Task: estimate the r2SCAN result for Nb3W6Ta2Mo [Immm].
Answer: theoretical density 15.36 g/cm3, mean nearest-neighbour distance 2.769 Å, unit-cell edge length a 4.544 Å, cell length b 9.092 Å, lattice parameter c 9.631 Å and mean bond length at the Mo site for 8-fold coordination 2.768 Å

Task: estimate the DSH result for a substitutional lead impurity at the titanium site in n = 2 Ruddlesden–Popper Sr3Ti2O7 (1 in 4).
Answer: calculated width of the largest electronic gap close to EF 4.617 eV and calculated E_gap (HOMO-LUMO) 4.617 eV
Experimentally, undoped Sr3Ti2O7 (layered perovskite, I4/mmm) has a band gap of 3.2 eV.

Q: What does PET-OMat-S (machine-learned potential) give for a (010)-oriented surface of double perovskite Y2CoMnO6 (5.6 Å film)?
A: The E_surf is 1.10 J/m².

Task: estimate the PBEsol result for the (10-10) surface of MgVN2 [R-3m] (6.7 Å film).
Answer: net magnetic moment μ 0.06 μB per atom

Task: estimate the MACE-MPA-0 (machine-learned potential) result for BaFeTeO6 [P312] (remark: without LO-TO splitting).
Answer: top zone-centre optical mode 607 1/cm

Q: What does LDA give for a neutral nickel vacancy defect (site 2 of 3) in Ni6Sb [P4/mmm] (28-atom cell)?
A: The density of states within about 0.4 eV of the Fermi energy is 1.448 states/eV per atom, the spin polarization ratio near the Fermi energy is -23.49 %, the total magnetic moment per cell is 6.045 μB and the largest local spin magnetic moment μ_spin is 0.499 μB.

Q: What does r2SCAN give for a (111)-oriented surface of Mn2Rh6B [Fm-3m] (13.4 Å film)?
A: The workfunction is 4.74 eV.

Task: estimate the r2SCAN result for a neutral cadmium vacancy defect (12-fold site) in C14 Laves phase YbCd2 (36-atom cell).
Answer: average outward relaxation of the first-neighbor shell around the defect -0.034 Å and greatest distance moved by any host atom 0.137 Å